[r2SCAN+rVV10] Y2ScRh3Ni3In3 (space group Imm2), +0.5% biaxial strain in the (010) plane: density of states within about 0.4 eV of the Fermi level = 0.633 states/eV per atom, energy relative to the unstrained cell = 0.552 meV/atom, mean in-plane stress, positive in tension = 1.009 GPa
[BEEF-vdW] BaNi2Ge2 (space group Fmmm): density of states within about 0.4 eV of the Fermi level = 0.638 states/eV per atom
[AM05] ScZrRuCo (space group P4mm): density of states within about 0.4 eV of the Fermi level = 0.490 states/eV per atom
[PBEsol] D022 VNi3 (space group I4/mmm): density of states within about 0.4 eV of the Fermi level = 0.825 states/eV per atom